We ran SG4 on LiHg2TlS4 (I-42m) and found that its softest optical mode frequency at q = 0 (negative if unstable) is 29.12 cm-1.

When Li2HgSnS2Se2 (Fmm2) is calculated with PBEsol, the softest optical mode frequency at q = 0 (negative if unstable) is 39.07 cm-1.

We ran PBEsol on Zr2VGe6 (C222) and found that its softest optical mode frequency at q = 0 (negative if unstable) is 91.70 cm-1.

When Ti2AlO5 (Cmcm) is calculated with MACE-MPA-0 (machine-learned potential), the softest optical mode frequency at q = 0 (negative if unstable) is -85.76 cm-1.

We ran PET-OMat-S (machine-learned potential) on Ni5CuAl4 (P4/mmm) and found that its softest optical mode frequency at q = 0 (negative if unstable) is 92.50 cm-1.

We ran MACE-MPA-0+D3(BJ) (machine-learned potential) on CdCu2I4 (I-42m) and found that its softest optical mode frequency at q = 0 (negative if unstable) is 40.03 cm-1.

When Hf4TiTa (Amm2) is calculated with PET-OMat-S (machine-learned potential), the softest optical mode frequency at q = 0 (negative if unstable) is -55.45 cm-1.

We ran SevenNet-0 (machine-learned potential) on Mg2ZrVN4 (P2/m) and found that its softest optical mode frequency at q = 0 (negative if unstable) is -158.2 cm-1.

We ran SevenNet-0 (machine-learned potential) on strontium hexafluorogermanate (SrGeF6) (Fm-3m) and found that its softest optical mode frequency at q = 0 (negative if unstable) is -40.27 cm-1.

When Y2NbCu6 (P6/mmm) is calculated with PBEsol, the softest optical mode frequency at q = 0 (negative if unstable) is 96.47 cm-1.

When MgCo4Ga3 (R-3m) is calculated with PET-OMat-S (machine-learned potential), the softest optical mode frequency at q = 0 (negative if unstable) is 125.2 cm-1.

When KCaSbCl6 (P312) is calculated with PET-OMat-S (machine-learned potential), the softest optical mode frequency at q = 0 (negative if unstable) is 40.79 cm-1.

When BaRhTeO6 (P312) is calculated with MACE-MPA-0 (machine-learned potential), the softest optical mode frequency at q = 0 (negative if unstable) is 85.25 cm-1.

When C12H4F4At2O2 (P-1) is calculated with rVV10, the softest optical mode frequency at q = 0 (negative if unstable) is 32.80 cm-1.

When trilithium niobate (Li3NbO4) (I-42m) is calculated with PBEsol, the softest optical mode frequency at q = 0 (negative if unstable) is 245.5 cm-1, the average ε_∞ is 3.230, the n_∞ (orientational average) is 1.797 and the refractive index difference n_e − n_o is -0.013.

When Ba2PtCuSb2 (P-6m2) is calculated with r2SCAN, the softest optical mode frequency at q = 0 (negative if unstable) is 42.42 cm-1.

We ran PET-OMAD-S+D3(BJ) (machine-learned potential) on C10H18Br2N4S2Sn (P-1) (at 6 GPa) and found that its softest optical mode frequency at q = 0 (negative if unstable) is 77.30 cm-1.

We ran MACE-MPA-0 (machine-learned potential) on Sr2LuIn3O8 (R-3m) and found that its softest optical mode frequency at q = 0 (negative if unstable) is 83.73 cm-1.

We ran PET-OMat-S (machine-learned potential) on Co5Fe3 (Pmmm) and found that its softest optical mode frequency at q = 0 (negative if unstable) is 65.61 cm-1.

We ran HISS on CrTl (Fd-3m) and found that its softest optical mode frequency at q = 0 (negative if unstable) is 79.22 cm-1.

We ran SevenNet-0 (machine-learned potential) on BaHOI (P6_3mc) and found that its softest optical mode frequency at q = 0 (negative if unstable) is 22.52 cm-1.

We ran MACE-MPA-0 (machine-learned potential) on TiFe2Ga (P4/mmm) and found that its softest optical mode frequency at q = 0 (negative if unstable) is 160.5 cm-1.

When Mo3Al4 (I4/mmm) is calculated with PET-OMAD-S (machine-learned potential), the softest optical mode frequency at q = 0 (negative if unstable) is 118.4 cm-1.

We ran r2SCAN on RuIr2Si2 (P-3m1) and found that its softest optical mode frequency at q = 0 (negative if unstable) is 125.5 cm-1.